Relaxed structures from a DFT study of Si on Al's site near the interface of amorphous Al2O3 on amorphous InGaZnO4

They can include metastable forms and reference structures, such as a clean host or a free molecule. Learned potentials proposed many of the starting structures, and made any amorphous part.

A periodic cell (Al51Ga20In20O158SiZn20, charge +1), relaxed in r2SCAN:
270
Lattice="11 0 0 0 11 0 0 0 25.6374" pbc="T T T"
O 7.555 9.477 0.228
O 0.253 9.906 0.241
Ga 8.29 3.751 0.308
In 2.559 3.947 0.502
Zn 6.919 0.248 0.676
Zn 3.513 0.543 0.67
O 5.688 7.195 0.681
Ga 5.677 5.304 1.075
O 8.953 5.33 1.099
In 3.555 7.512 1.095
O 1.367 7.714 1.147
In 9.391 9.08 1.051
O 5.815 3.226 1.177
In 10.932 6.132 1.157
O 3.823 5.383 1.334
O 9.072 2.667 1.614
Zn 10.982 2.888 1.634
O 3.316 9.832 1.622
O 0.389 0.959 1.739
O 3.058 2.194 1.661
Zn 1.437 9.643 1.842
O 0.916 4.474 2.195
O 5.821 0.29 2.373
O 9.634 7.544 2.542
O 8.781 10.595 2.472
Ga 5.78 2.123 2.576
O 6.377 5.558 2.869
Zn 8.435 5.817 2.95
Ga 10.352 0.304 3.091
O 4.264 7.71 3.106
Ga 2.83 2.024 3.459
Zn 8.849 2.888 3.509
O 0.393 9.736 3.517
In 4.242 9.892 3.512
O 1.038 6.716 3.749
O 7.142 2.119 3.835
O 4.584 2.694 3.905
Zn 4.966 4.702 3.964
Ga 1.322 4.875 3.991
Ga 10.722 7.988 3.976
In 7.351 10.925 4.114
O 2.9 0.382 4.241
O 9.36 4.56 4.263
Zn 2.854 7.129 4.3
In 6.011 7.329 4.276
O 1.624 3.018 4.383
O 10.098 1.474 4.497
O 5.999 9.395 4.484
O 3.197 5.197 4.599
O 7.91 6.901 4.985
Zn 1.568 10.188 5.074
O 2.935 8.842 5.162
Ga 5.747 2.449 5.488
O 6.17 4.267 5.54
O 8.737 10.067 5.468
Zn 0.15 2.945 5.687
O 10.635 8.143 5.784
O 0.854 4.915 5.949
O 6.609 0.918 5.95
In 8.287 5.008 5.958
O 5.057 6.844 6.131
In 2.808 4.089 6.424
In 9.749 0.542 6.467
In 8.632 8.239 6.549
O 4.18 2.387 6.614
Zn 0.272 6.557 6.746
O 0.786 10.748 6.773
In 3.876 8.307 6.95
Zn 2.792 0.943 7.077
O 9.779 2.618 7.074
O 1.545 2.529 7.208
Zn 5.688 5.398 7.326
O 4.165 10.411 7.328
O 9.375 6.338 7.388
O 1.716 7.702 7.643
In 6.368 10.848 7.671
O 7.467 4.428 7.797
O 7.053 8.846 7.793
Ga 0.782 9.309 7.958
O 4.036 4.553 8.108
O 8.461 0.423 8.161
In 8.123 2.568 8.518
O 6.109 1.886 8.65
Ga 4.439 2.706 8.556
In 0.261 3.041 8.806
O 10.138 9.066 8.797
Zn 8.544 5.581 9.033
O 3.356 1.176 9.122
O 4.217 8.321 9.058
O 6.009 6.131 9.228
Ga 3.886 10.214 9.236
O 1.969 9.781 9.373
Zn 2.217 7.599 9.585
In 6.348 8.167 9.631
O 10.955 1.186 9.712
O 9.462 3.861 9.679
O 5.703 10.404 9.854
In 9.393 10.895 9.998
Zn 1.689 0.555 10.113
O 1.701 3.871 10.056
Ga 4.664 5.284 10.152
O 8.338 7.106 10.33
O 4.586 3.421 10.379
O 0.489 6.894 10.439
Ga 10.021 7.952 10.378
Zn 6.145 1.307 10.548
O 8.099 1.516 10.589
O 3.203 6.379 10.701
Ga 2.968 3.012 11.213
O 9.829 9.458 11.474
In 1.208 5.267 11.596
O 2.28 1.398 11.722
In 9.167 2.889 11.689
O 3.46 9.354 11.738
O 5.429 5.88 11.915
Zn 7.411 6.2 11.894
Ga 4.266 7.471 11.863
O 5.945 8.456 11.91
O 5.235 1.283 12.215
Zn 5.048 10.378 12.25
O 0.025 3.364 12.361
O 8.259 4.607 12.473
O 2.838 4.229 12.579
O 10.167 0.803 12.846
Ga 0.905 1.512 12.911
Ga 2.424 9.082 13.246
Ga 10.556 9.906 13.193
O 0.686 8.33 13.317
Zn 4.384 4.939 13.422
O 0.38 5.583 13.521
O 3.393 7.344 13.453
O 8.098 7.545 13.548
Ga 5.955 2.067 13.676
O 7.824 2.173 13.699
Ga 6.497 8.464 13.73
O 1.384 10.716 13.748
O 5.954 3.894 13.998
O 6.18 10.22 14.022
Al 7.803 4.046 14.084
Al 0.069 3.962 14.173
O 0.981 2.452 14.419
Al 0.61 6.997 14.476
O 9.594 9.993 14.77
In 9.276 1.127 14.916
O 9.423 3.707 14.899
O 3.154 9.28 15.009
O 7.567 5.637 15.105
Si 8.488 7.013 15.06
O 5.688 7.588 15.221
O 5.322 1.476 15.344
Al 3.635 7.508 15.308
O 4.123 5.689 15.36
O 10.089 7.244 15.38
Al 1.93 10.455 15.501
O 1.929 6.753 15.576
Al 6.131 10.922 15.652
O 3.088 3.398 15.846
Al 5.815 5.709 15.909
O 0.684 4.278 16.012
Al 1.44 2.508 16.13
Al 2.445 5.055 16.06
O 7.763 0.282 16.232
O 8.112 8.219 16.153
O 2.256 0.951 16.273
Al 9.883 9.008 16.261
O 0.614 9.55 16.308
Al 4.62 2.772 16.416
O 10.544 1.879 16.549
O 5.802 4.087 16.736
Al 9.774 3.592 16.752
O 5.518 9.712 16.768
Al 6.507 8.191 16.95
O 8.043 2.736 17.267
O 8.899 5.058 17.331
O 3.843 7.684 17.26
O 6.476 6.431 17.431
Al 7.314 4.293 17.656
Al 7.848 1.101 17.803
O 2.476 5.229 17.828
O 2.798 10.191 17.76
O 4.324 1.93 17.919
Al 4.215 9.287 17.872
O 1.581 2.556 18.043
Al 1.095 9.589 18.019
Al 2.679 1.042 18.132
O 10.07 9.078 18.274
Al 2.689 6.873 18.364
O 10.382 3.483 18.536
Al 10.88 1.749 18.609
O 1.324 7.961 18.565
O 6.444 0.488 18.664
O 9.302 0.771 18.735
Al 1.148 4.283 18.663
O 6.808 8.532 18.692
O 0.837 0.157 18.793
O 0.124 5.743 18.889
Al 7.181 6.764 19.142
Al 9.439 5.055 19.156
Al 10.658 7.415 19.237
O 7.382 4.748 19.365
O 8.922 6.85 19.358
Al 5.111 1.507 19.489
O 4.569 9.309 19.649
Al 9.459 10.242 19.585
Al 6.384 9.949 19.816
O 3.34 0.891 19.885
O 3.426 6.732 19.957
O 1.876 4.213 20.345
O 0.455 1.87 20.417
O 5.93 6.412 20.379
O 5.965 2.791 20.473
O 8.003 10.165 20.516
Al 0.968 0.157 20.683
Al 6.131 4.63 20.796
Al 4.827 7.757 20.779
O 2.088 9.743 20.835
O 5.556 0.34 20.899
O 9.736 4.713 20.909
Al 3.765 10.478 20.949
O 0.09 7.492 20.963
O 10.463 10.265 21.001
Al 2.925 5.459 21.071
Al 1.267 2.969 21.468
O 6.191 8.787 21.477
O 4.355 4.569 21.653
Al 6.582 1.658 21.833
Al 0.011 5.79 21.771
Al 1.65 8.159 21.762
O 3.591 8.208 22.033
O 1.776 6.262 22.143
Al 7.584 9.618 22.147
O 8.251 2.335 22.252
O 7.17 4.845 22.312
Al 8.861 4.188 22.372
O 0.967 0.436 22.5
O 2.66 2.438 22.506
O 0.38 3.94 22.617
Al 10.591 10.21 22.831
O 3.846 10.92 22.764
Al 4.114 3.353 22.924
O 6.977 0.1 23.024
O 9.055 9.071 22.987
O 5.585 2.385 23.141
O 9.766 5.938 23.071
Al 2.431 0.828 23.293
O 0.754 8.84 23.267
O 5.014 6.434 23.643
Al 6.57 5.752 23.717
Al 4.128 7.9 23.66
Al 9.265 7.453 23.762
Al 5.331 10.827 23.75
Al 8.686 1.715 23.874
O 9.984 0.521 24.17
O 9.292 3.54 24.214
O 7.568 7.163 24.203
Al 0.082 3.923 24.321
O 5.34 9.122 24.263
O 4.036 3.47 24.693
O 2.81 8.048 24.788
O 2.115 0.518 24.957
Al 5.693 2.641 25.029
Al 1.024 8.39 25.013
O 6.681 4.607 25.111
O 5.174 0.804 25.245
O 7.484 1.949 25.189
O 0.979 5.136 25.211
O 10.253 7.654 25.229
Al 6.54 8.216 25.209
O 0.564 2.568 25.344
Al 0.41 0.736 25.494

A periodic cell (Al51Ga20In20O158SiZn20, charge +1), relaxed in r2SCAN:
270
Lattice="11 0 0 0 11 0 0 0 25.6374" pbc="T T T"
O 7.58 9.488 0.218
O 0.278 9.918 0.241
Ga 8.296 3.757 0.321
In 2.575 3.951 0.504
O 5.697 7.19 0.642
Zn 6.948 0.255 0.695
Zn 3.544 0.544 0.672
Ga 5.692 5.306 1.079
O 8.964 5.338 1.091
In 3.572 7.519 1.084
O 1.389 7.723 1.133
In 9.412 9.092 1.06
O 5.853 3.231 1.174
In 10.948 6.146 1.174
O 3.839 5.39 1.319
O 3.082 2.202 1.647
O 9.083 2.671 1.615
Zn 10.99 2.893 1.649
O 3.337 9.821 1.596
O 0.402 0.968 1.743
Zn 1.46 9.646 1.85
O 0.927 4.478 2.19
O 5.821 0.295 2.357
O 9.642 7.547 2.541
O 8.785 10.606 2.465
Ga 5.791 2.127 2.579
O 6.388 5.567 2.865
Zn 8.44 5.821 2.951
Ga 10.36 0.307 3.093
O 4.284 7.707 3.095
Ga 2.836 2.033 3.446
Zn 8.851 2.888 3.517
O 0.395 9.735 3.507
In 4.26 9.89 3.494
O 1.045 6.726 3.724
O 7.153 2.104 3.832
O 4.589 2.695 3.897
Zn 4.977 4.707 3.972
Ga 1.332 4.882 3.985
Ga 10.725 7.99 3.985
In 7.363 10.931 4.135
O 2.898 0.371 4.174
O 9.347 4.568 4.259
Zn 2.865 7.134 4.291
In 6.02 7.334 4.296
O 1.625 3.017 4.369
O 10.098 1.477 4.49
O 6.011 9.4 4.471
O 3.2 5.201 4.582
O 7.914 6.912 5.007
O 2.948 8.848 5.147
Zn 1.588 10.202 5.055
Ga 5.72 2.444 5.505
O 6.164 4.257 5.534
O 8.75 10.071 5.48
Zn 0.131 2.957 5.672
O 10.638 8.143 5.787
O 0.847 4.92 5.92
O 6.589 0.914 5.956
In 8.273 5.007 5.964
O 5.049 6.849 6.136
In 2.794 4.079 6.408
In 9.749 0.557 6.482
O 4.151 2.366 6.606
In 8.639 8.251 6.589
Zn 0.273 6.551 6.743
O 0.802 10.763 6.748
O 9.734 2.636 7.042
In 3.873 8.319 6.952
Zn 2.749 0.953 7.101
O 1.504 2.535 7.186
O 4.137 10.424 7.329
Zn 5.653 5.407 7.358
O 9.386 6.327 7.393
O 1.724 7.701 7.629
In 6.341 10.858 7.692
O 7.429 4.439 7.796
O 7.03 8.85 7.816
Ga 0.794 9.312 7.916
O 4.003 4.542 8.07
O 8.432 0.433 8.156
In 8.087 2.569 8.521
Ga 4.408 2.73 8.566
O 6.074 1.899 8.669
O 10.114 9.08 8.692
In 0.243 3.056 8.796
Zn 8.526 5.542 9.025
O 3.314 1.198 9.134
O 4.186 8.348 9.066
Ga 3.86 10.246 9.238
O 5.945 6.138 9.251
O 1.944 9.787 9.361
O 10.911 1.171 9.642
O 9.44 3.833 9.649
Zn 2.237 7.613 9.582
In 6.301 8.172 9.661
O 5.668 10.432 9.857
O 1.7 3.894 10.011
In 9.342 10.913 10.001
Zn 1.625 0.539 10.116
O 8.319 7.088 10.24
Ga 9.989 7.925 10.201
Ga 4.678 5.299 10.269
O 4.545 3.431 10.395
O 0.488 6.937 10.416
Zn 6.099 1.317 10.589
O 8.058 1.511 10.605
O 3.198 6.41 10.749
Ga 2.889 2.993 11.193
O 9.753 9.39 11.374
In 1.212 5.314 11.586
O 2.191 1.387 11.715
In 9.227 2.842 11.687
O 3.4 9.376 11.835
Zn 7.529 6.281 11.934
Ga 4.224 7.531 11.936
O 5.896 8.498 11.936
O 5.442 5.935 11.978
O 5.229 1.315 12.296
O 10.995 3.628 12.262
O 8.173 4.553 12.382
Zn 5.003 10.391 12.385
O 2.833 4.214 12.549
O 10.102 1.036 12.823
Ga 0.936 1.259 13.039
O 8.306 7.755 13.232
Ga 9.78 8.967 13.186
Ga 2.291 9.102 13.309
Zn 4.327 4.977 13.369
O 3.263 7.325 13.481
O 0.53 8.281 13.467
O 0.593 5.599 13.633
Ga 5.932 2.162 13.738
Ga 6.674 8.43 13.721
O 7.777 2.234 13.797
O 1.542 10.738 13.895
Al 0.108 3.969 14.04
Al 7.868 4.082 14.037
O 6.258 10.185 14.043
O 5.958 4.04 14.132
O 1.018 2.492 14.353
Al 0.662 6.962 14.643
In 9.302 1.034 14.806
O 9.492 3.813 14.842
O 9.468 9.861 14.765
O 7.647 5.672 15.039
O 3.165 9.224 15.077
O 5.756 7.525 15.165
O 4.106 5.673 15.333
Al 3.661 7.488 15.303
O 5.307 1.459 15.365
O 10.183 7.128 15.644
Al 1.99 10.429 15.611
Al 6.18 10.921 15.644
Al 5.84 5.512 15.668
O 1.978 6.779 15.751
O 3.073 3.385 15.857
Si 8.71 6.465 16.037
Al 1.421 2.504 16.096
O 0.683 4.26 16.108
Al 2.463 5.041 16.092
O 7.802 0.35 16.219
O 2.254 0.974 16.326
Al 9.877 8.955 16.275
O 0.572 9.58 16.345
Al 4.57 2.714 16.445
O 8.197 8.013 16.419
O 10.541 1.865 16.484
Al 9.853 3.577 16.656
O 5.57 9.694 16.745
O 5.749 4.021 16.754
Al 6.427 8.07 16.898
O 8.955 5.238 17.118
O 8.1 2.872 17.232
O 3.996 7.659 17.286
O 6.593 6.257 17.357
Al 7.24 4.362 17.631
O 2.786 10.161 17.724
Al 7.879 1.2 17.767
Al 4.246 9.307 17.845
O 2.535 5.216 17.863
O 4.284 1.907 17.958
O 1.537 2.572 18.07
Al 1.073 9.578 18.054
Al 2.636 1.039 18.168
Al 2.76 6.879 18.34
O 10.124 9.08 18.359
O 10.301 3.53 18.486
O 6.477 0.529 18.626
Al 10.876 1.793 18.625
Al 1.165 4.307 18.635
O 1.372 7.942 18.569
O 9.31 0.821 18.73
O 6.715 8.439 18.665
O 0.854 0.182 18.803
O 0.111 5.74 18.874
Al 7.205 6.754 19.149
O 7.523 4.736 19.332
Al 9.469 5.035 19.277
O 8.948 6.834 19.34
Al 10.702 7.419 19.262
Al 5.116 1.493 19.494
O 4.57 9.333 19.629
Al 9.484 10.289 19.587
Al 6.388 9.938 19.769
O 3.318 0.872 19.918
O 3.465 6.738 19.956
O 1.867 4.245 20.345
O 5.95 6.354 20.344
O 0.44 1.908 20.428
O 6.003 2.794 20.449
O 8.009 10.13 20.46
Al 0.985 0.189 20.693
Al 6.146 4.605 20.817
Al 4.859 7.744 20.751
O 2.066 9.737 20.823
O 5.581 0.333 20.872
O 9.794 4.692 20.977
O 0.115 7.468 20.987
O 10.46 10.322 21.017
Al 3.759 10.438 20.96
Al 2.952 5.465 21.064
O 6.228 8.751 21.431
Al 1.289 2.99 21.474
O 4.375 4.551 21.635
Al 6.607 1.646 21.826
Al 0.074 5.78 21.843
Al 1.669 8.172 21.768
O 3.631 8.272 22.001
Al 7.602 9.607 22.111
O 1.841 6.291 22.162
O 8.269 2.338 22.256
O 7.192 4.853 22.31
Al 8.872 4.193 22.418
O 0.996 0.454 22.501
O 2.686 2.443 22.493
O 0.466 3.983 22.652
Al 10.608 10.23 22.84
O 3.87 10.929 22.759
Al 4.134 3.352 22.924
O 6.991 0.089 22.987
O 9.07 9.075 22.968
O 5.608 2.386 23.124
O 9.791 5.946 23.1
Al 2.46 0.841 23.296
O 0.769 8.855 23.265
O 5.024 6.442 23.566
Al 4.148 7.915 23.635
Al 6.577 5.766 23.715
Al 5.354 10.833 23.745
Al 9.28 7.469 23.77
Al 8.716 1.724 23.878
O 10.009 0.528 24.168
O 9.321 3.545 24.207
O 7.579 7.173 24.191
O 5.367 9.125 24.243
Al 0.109 3.937 24.344
O 4.059 3.472 24.688
O 2.83 8.052 24.764
O 2.141 0.532 24.957
Al 5.716 2.645 25.025
Al 1.045 8.402 25.014
O 6.693 4.611 25.095
O 5.201 0.811 25.234
O 7.508 1.954 25.18
O 0.998 5.155 25.224
O 10.267 7.673 25.232
Al 6.563 8.232 25.203
O 0.583 2.576 25.353
Al 0.44 0.744 25.506

A periodic cell (Al51Ga20In20O158SiZn20, net moment 1 μB), relaxed in r2SCAN:
270
Lattice="11 0 0 0 11 0 0 0 25.6374" pbc="T T T"
O 7.58 9.489 0.2
O 0.284 9.916 0.214
Ga 8.289 3.76 0.309
In 2.564 3.95 0.492
O 5.686 7.181 0.611
Zn 6.969 0.26 0.707
Zn 3.55 0.547 0.676
In 9.414 9.095 1.048
Ga 5.684 5.3 1.068
O 8.951 5.344 1.07
In 3.565 7.52 1.08
O 1.384 7.722 1.118
O 5.843 3.232 1.157
In 10.941 6.146 1.175
O 3.831 5.39 1.296
O 3.075 2.208 1.638
O 9.08 2.675 1.597
Zn 10.986 2.892 1.643
O 3.332 9.817 1.581
O 0.392 0.964 1.722
Zn 1.454 9.648 1.84
O 0.927 4.479 2.173
O 5.808 0.302 2.34
O 8.768 10.623 2.427
O 9.637 7.55 2.526
Ga 5.78 2.134 2.57
O 6.38 5.564 2.844
Zn 8.429 5.828 2.94
Ga 10.345 0.309 3.075
O 4.273 7.706 3.085
Ga 2.824 2.041 3.44
Zn 8.848 2.894 3.506
O 0.382 9.738 3.489
In 4.246 9.892 3.489
O 1.039 6.731 3.701
O 7.148 2.113 3.812
O 4.577 2.702 3.886
Zn 4.97 4.716 3.967
Ga 1.321 4.888 3.975
Ga 10.716 7.99 3.977
In 7.349 10.94 4.121
O 2.879 0.374 4.153
O 9.355 4.577 4.234
Zn 2.856 7.139 4.294
In 6.012 7.337 4.291
O 1.604 3.023 4.351
O 10.089 1.485 4.464
O 6.003 9.403 4.453
O 3.191 5.207 4.573
O 7.914 6.911 4.984
Zn 1.573 10.207 5.049
O 2.942 8.858 5.141
O 8.746 10.075 5.448
Ga 5.703 2.456 5.499
O 6.159 4.264 5.519
Zn 0.123 2.973 5.666
O 10.638 8.154 5.779
O 6.558 0.915 5.934
O 0.842 4.939 5.91
In 8.281 5.006 5.949
O 5.039 6.86 6.131
In 2.785 4.111 6.42
In 9.743 0.565 6.455
O 4.132 2.387 6.6
In 8.624 8.258 6.568
O 0.803 10.779 6.748
Zn 0.267 6.566 6.75
O 9.721 2.652 7.019
In 3.867 8.334 6.953
Zn 2.725 0.969 7.1
O 1.493 2.558 7.182
Zn 5.658 5.424 7.348
O 4.123 10.445 7.338
O 9.377 6.34 7.383
O 1.722 7.714 7.635
In 6.325 10.873 7.684
O 7.417 4.451 7.781
O 7.019 8.87 7.811
Ga 0.79 9.326 7.918
O 8.421 0.446 8.13
O 4.01 4.561 8.083
In 8.077 2.577 8.492
O 6.062 1.901 8.65
Ga 4.399 2.739 8.554
O 10.114 9.089 8.706
In 0.237 3.074 8.794
Zn 8.51 5.559 9.009
O 3.286 1.23 9.145
O 4.181 8.368 9.073
O 5.958 6.154 9.248
Ga 3.843 10.271 9.245
O 1.933 9.811 9.371
O 9.421 3.844 9.629
Zn 2.248 7.639 9.588
O 10.87 1.217 9.707
In 6.305 8.191 9.662
O 5.629 10.46 9.904
O 1.725 3.896 9.995
In 9.318 10.896 9.973
Zn 1.589 0.558 10.13
Ga 9.998 7.93 10.214
Ga 4.689 5.299 10.251
O 8.332 7.087 10.254
O 4.57 3.426 10.392
O 0.512 6.96 10.44
Zn 6.079 1.359 10.586
O 8.039 1.503 10.601
O 3.211 6.412 10.747
Ga 2.905 2.979 11.172
O 9.777 9.398 11.394
In 9.233 2.835 11.629
In 1.27 5.334 11.568
O 2.191 1.389 11.735
Zn 7.534 6.259 11.924
Ga 4.232 7.53 11.941
O 5.897 8.498 11.949
O 3.397 9.366 11.853
O 5.453 5.931 11.974
O 10.994 3.661 12.175
O 5.235 1.327 12.316
Zn 5.034 10.392 12.331
O 8.191 4.531 12.394
O 2.851 4.201 12.533
O 10.123 1.102 12.868
Ga 0.963 1.273 13.081
O 8.309 7.731 13.242
Ga 9.786 8.938 13.189
Ga 2.293 9.098 13.321
Zn 4.335 4.976 13.358
O 3.272 7.305 13.488
O 0.542 8.259 13.493
O 0.648 5.564 13.669
Ga 6.68 8.425 13.721
Ga 5.937 2.163 13.76
O 7.778 2.237 13.869
Al 0.064 3.953 13.913
O 1.536 10.737 13.921
O 6.277 10.182 14.043
O 5.964 4.047 14.145
Al 7.888 4.073 14.051
O 1.031 2.568 14.368
Al 0.677 6.94 14.665
In 9.301 1.009 14.823
O 9.539 3.858 14.849
O 9.474 9.84 14.766
O 7.652 5.655 15.05
O 3.159 9.208 15.086
O 5.759 7.515 15.166
O 4.113 5.66 15.341
Al 3.674 7.474 15.305
O 5.309 1.447 15.383
Al 1.991 10.414 15.633
Al 6.189 10.909 15.644
Al 5.844 5.481 15.661
O 10.189 7.105 15.656
O 1.99 6.764 15.777
O 3.071 3.374 15.879
Si 8.714 6.446 16.048
Al 1.409 2.504 16.125
Al 2.493 5.036 16.126
O 7.809 0.318 16.235
O 2.246 0.969 16.33
Al 9.876 8.936 16.276
O 0.713 4.25 16.372
O 8.2 7.994 16.425
O 0.568 9.566 16.359
O 10.541 1.857 16.464
Al 4.565 2.694 16.461
Al 9.871 3.568 16.672
O 5.572 9.686 16.744
O 5.745 4.001 16.766
Al 6.42 8.052 16.896
O 8.948 5.218 17.131
O 8.098 2.852 17.219
O 4.014 7.657 17.29
O 6.593 6.239 17.359
Al 7.241 4.341 17.633
O 2.781 10.147 17.719
Al 7.882 1.185 17.772
Al 4.252 9.306 17.846
O 2.604 5.216 17.893
O 4.276 1.883 17.971
O 1.533 2.526 18.111
Al 1.068 9.559 18.068
Al 2.628 1.019 18.182
Al 2.781 6.881 18.348
O 10.124 9.057 18.368
O 10.27 3.494 18.515
Al 1.142 4.311 18.513
O 6.477 0.515 18.629
O 1.377 7.924 18.571
O 9.312 0.804 18.735
Al 10.877 1.781 18.673
O 6.718 8.427 18.661
O 0.845 0.156 18.822
O 0.09 5.73 18.832
Al 7.202 6.74 19.144
O 7.517 4.713 19.334
Al 9.466 5.015 19.279
O 8.941 6.816 19.35
Al 10.697 7.397 19.255
Al 5.11 1.467 19.503
O 4.575 9.321 19.627
Al 9.488 10.271 19.591
Al 6.39 9.923 19.769
O 3.317 0.837 19.93
O 3.47 6.749 19.969
O 1.832 4.256 20.302
O 5.948 6.339 20.336
O 5.998 2.774 20.444
O 0.428 1.88 20.46
O 8.011 10.118 20.46
Al 0.985 0.165 20.709
Al 6.14 4.588 20.803
Al 4.867 7.729 20.76
O 2.054 9.709 20.811
O 5.587 0.313 20.876
O 9.795 4.679 20.977
Al 2.939 5.447 21.032
O 0.115 7.441 20.976
O 10.455 10.304 21.027
Al 3.752 10.395 20.976
Al 1.29 3.005 21.444
O 6.238 8.734 21.427
O 4.362 4.531 21.606
Al 6.605 1.632 21.822
Al 0.082 5.762 21.839
Al 1.665 8.152 21.76
O 3.641 8.307 21.994
Al 7.603 9.599 22.112
O 8.263 2.33 22.245
O 1.855 6.286 22.152
O 7.184 4.844 22.297
Al 8.862 4.186 22.41
O 1.006 0.411 22.514
O 2.678 2.435 22.466
O 0.486 3.99 22.644
Al 10.607 10.212 22.847
O 3.871 10.929 22.762
Al 4.126 3.342 22.905
O 6.993 0.082 22.987
O 9.067 9.065 22.969
O 5.602 2.378 23.112
O 9.792 5.937 23.093
Al 2.463 0.844 23.293
O 0.76 8.825 23.255
O 5.021 6.444 23.51
Al 4.148 7.917 23.627
Al 6.568 5.763 23.697
Al 5.356 10.832 23.748
Al 9.278 7.457 23.766
Al 8.715 1.721 23.869
O 10.005 0.524 24.157
O 9.32 3.541 24.185
O 7.573 7.166 24.177
O 5.369 9.122 24.233
Al 0.105 3.942 24.332
O 4.048 3.469 24.667
O 2.83 8.045 24.751
O 2.149 0.549 24.956
Al 5.71 2.644 25.013
Al 1.044 8.389 25.005
O 6.681 4.605 25.072
O 5.202 0.813 25.228
O 7.506 1.956 25.167
O 0.989 5.162 25.211
O 10.262 7.668 25.225
Al 6.565 8.231 25.195
O 0.577 2.579 25.336
Al 0.443 0.745 25.495
